DFT results

* K3TlBr6 [P21/c]: r²SCAN+rVV10 volume 34.1 Å³/atom
* Cs3NdDy2Te6 [C2/m]: r²SCAN+rVV10 volume 39.5 Å³/atom
* SrLa$_2$PuAs$_4$ [#10]: r²SCAN+rVV10 volume 28.6 Å³/atom
* CsTl(SO$_4$)$_2$ [#148]: r²SCAN volume 16.1 Å³/atom
* Li$_3$CaCoN$_3$ [#148]: r²SCAN volume 10.9 Å³/atom
* MnPdCu$_6$ [#187]: r²SCAN volume 12.4 Å³/atom
* ScHf2ZrP4 [P2/m]: r²SCAN volume 18.2 Å³/atom
* RbHgF [#129]: r²SCAN+rVV10 volume 25.1 Å³/atom